First-principles data

ordered MgS0.2Te0.8 in I-4, No. 82 by DFT-HSE06 -> minimum optical phonon frequency ω_min at the Γ point (imaginary modes negative) 65.44 cm⁻¹
MgZnGa in P63/mmc, No. 194 by HSEsol -> theoretical band gap E_g 0.00 eV
V2W in P-3m1, No. 164 by DFT-PBEsol -> Debye temperature (elastic) 328.4 K
CaIn2SiGe in C2/m, No. 12 by DFT-r2SCAN -> V/N 24.7 Å3/atom